We ran DFT-PBEsol on Ge5SSe3Te (space group R3m) (R3m order with 21% unlike pairs) and found that its energy relative to the R3m ordering with 29% unlike pairs is -0.036 meV atom⁻¹.